| compound | space group | system | method | remark | result |
|---|---|---|---|---|---|
| molybdenum disilicide | I4/mmm, no. 139 | C11b phase, tensile loading in the [100] direction with the other stresses relaxed, hydrostatic pressure fixed at 4 GPa, stress and strain measured from the hydrostatically loaded state | r²SCAN | past the first instability in r2SCAN | strain perpendicular to both the pulling direction and [010] at 15% axial extension -1.7 %; strain perpendicular to both the pulling direction and [010] at 16.2% axial extension -1.8 %; strain perpendicular to both the pulling direction and [010] at 17.5% axial extension -1.9 %; strain perpendicular to both the pulling direction and [010] at 20% axial extension -1.7 % |
| tungsten | Im-3m, no. 229 | [110] tensile deformation with full transverse and shear relaxation | r²SCAN | - | ε_trans along [001] at ε_axial = +1% -0.2 %; ε_trans along [001] at ε_axial = +2.5% -0.5 %; ε_trans along [001] at ε_axial = +5% -1.0 %; ε_trans along [001] at ε_axial = +7.5% -1.4 %; ε_trans along [001] at ε_axial = +10% -1.9 %; ε_trans along [001] at ε_axial = +12.5% -2.4 % |
| gallium nitride | P63mc, no. 186 | ordered alloy formed by replacing 1 out of every 4 Ga atoms with Sc, wurtzite, charge-neutral Ga3ScN4 supercell, space group P3m1, Sc occupying entire (0001) planes, uniaxial tension along [0001], other stress components relaxed | r²SCAN | - | strain perpendicular to both the pulling direction and [2-1-10] at 1% axial extension -0.2 %; strain perpendicular to both the pulling direction and [2-1-10] at 2.5% axial extension -0.6 %; strain perpendicular to both the pulling direction and [2-1-10] at 5% axial extension -1.0 %; strain perpendicular to both the pulling direction and [2-1-10] at 7.5% axial extension -1.4 %; strain perpendicular to both the pulling direction and [2-1-10] at 10% axial extension -1.7 %; strain perpendicular to both the pulling direction and [2-1-10] at 12.5% axial extension -1.9 % |
| tantalum nitride | P-6m2, no. 187 | WC structure, under uniaxial compressive stress along [0001] | r²SCAN | - | ε_trans (⊥ load, ⊥ [2-1-10]) at ε_axial = −0.8% 0.1 %; ε_trans (⊥ load, ⊥ [2-1-10]) at ε_axial = −2% 0.3 %; ε_trans (⊥ load, ⊥ [2-1-10]) at ε_axial = −4% 0.8 %; ε_trans (⊥ load, ⊥ [2-1-10]) at ε_axial = −6% 1.2 %; ε_trans (⊥ load, ⊥ [2-1-10]) at ε_axial = −8% 1.6 %; ε_trans (⊥ load, ⊥ [2-1-10]) at ε_axial = −10% 2.1 % |
| iridium | Fm-3m, no. 225 | [100] tensile test at a constant confining pressure of 4 GPa, other stresses relaxed, stress and strain measured from the hydrostatically compressed state | r²SCAN | - | ε_trans along [010] at ε_axial = +1% -0.3 %; ε_trans along [010] at ε_axial = +2.5% -0.7 %; ε_trans along [010] at ε_axial = +5% -1.3 %; ε_trans along [010] at ε_axial = +7.5% -1.8 %; ε_trans along [010] at ε_axial = +10% -2.3 % |
| cobalt disilicide | Fm-3m, no. 225 | C1 fluorite lattice, compression ∥ [111], all other σij = 0 | r²SCAN | past the first instability in r2SCAN | transverse strain along [1-10] at 19.3% compressive strain 6.2 %; transverse strain along [1-10] at 19.7% compressive strain 6.5 %; transverse strain along [1-10] at 20% compressive strain 6.8 %; transverse strain along [1-10] at 20.5% compressive strain 7.1 %; transverse strain along [1-10] at 21% compressive strain 7.5 %; transverse strain along [1-10] at 22% compressive strain 9.3 % |
| aluminum | Fm-3m, no. 225 | [100] tensile deformation with full transverse and shear relaxation | r²SCAN | - | ε_trans along [010] at ε_axial = +1% -0.3 %; ε_trans along [010] at ε_axial = +2.5% -0.7 %; ε_trans along [010] at ε_axial = +5% -1.4 %; ε_trans along [010] at ε_axial = +7.5% -1.9 %; ε_trans along [010] at ε_axial = +10% -2.3 %; ε_trans along [010] at ε_axial = +12.5% -2.7 % |
| Rh | Fm-3m | in compression along [100], other stresses relaxed | r²SCAN | - | transverse strain along [010] at 0.8% compressive strain 0.2 %; transverse strain along [010] at 2% compressive strain 0.6 %; transverse strain along [010] at 4% compressive strain 1.4 %; transverse strain along [010] at 6% compressive strain 2.2 %; transverse strain along [010] at 8% compressive strain 3.1 %; transverse strain along [010] at 10% compressive strain 4.1 % |